Computed values

We ran GGA-PBEsol on the band of the Si-O stretch of O bonded to Mg and Si (one mode per cell) at the reacting site after the step O-SiMe3* + MgCp2 → O-Mg(C5H5)* + Si(C5H5)Me3 (earlier: SiMe3(NMe2) binds at O-H and loses NMe2 as HNMe2) on α-cristobalite SiO2(101) with 4.9 single silanols per nm² (1.6 nm² cell) (remark: such values missed their lab check in r2SCAN+rVV10; the product may have lower forms) and found that its harm. freq. is 1007 1/cm.